Computed values

1. trigonal titanium chromium aluminum carbide (TiCr3Al2C2) [P3m1, No. 156]: AM05 density of states within about 0.2 eV of the Fermi level 0.586 states/eV per atom
2. cubic potassium manganese hydride (KMnH3) [Pm-3m, No. 221]: DFT-PBEsol (remark: doubtful) density of states within about 0.2 eV of the Fermi level 0.433 states/eV per atom, spin polarisation near the Fermi level -67.56 %
3. tetragonal lanthanum silver zinc antimonide (La2AgZnSb4) [P-4m2, No. 115], (001)-plane biaxial strain: -1%: RPBE density of states within about 0.2 eV of the Fermi level 0.209 states/eV per atom, energy relative to the unstrained cell 1.808 meV/atom, mean in-plane stress, positive in tension -1.065 GPa
4. orthorhombic CdGa2Bi2 intermetallic [Cmmm, No. 65]: PBE+D3(BJ) density of states within about 0.2 eV of the Fermi level 0.506 states/eV per atom
5. cubic magnesium stannide: DFT-PBE density of states within about 0.2 eV of the Fermi level 0.086 states/eV per atom
6. ZrTe2 [P-3m1], -0.75% biaxial strain in the (0001) plane: DFT (LDA) density of states within about 0.2 eV of the Fermi level 0.343 states/eV per atom, mean Fermi velocity 5.756 10⁵ m/s, energy relative to the unstrained cell 1.015 meV/atom, mean in-plane stress, positive in tension -0.717 GPa
7. A15 niobium-germanium [Pm-3n, No. 223]: WC density of states within about 0.2 eV of the Fermi level 1.340 states/eV per atom
8. orthorhombic tantalum niobium oxide (TaNbO4) [Cmmm, No. 65]: DFT (r2SCAN) density of states within about 0.2 eV of the Fermi level 0.453 states/eV per atom